First-principles data

1. GaAl4As5 [I-4m2]: vdW-DF-C09 (remark: doubtful) electron effective mass 0.32 electron masses
2. C4H12I4N2 [P-1], at 3 GPa: HSE06+D3 (remark: doubtful) electron effective mass 1.17 electron masses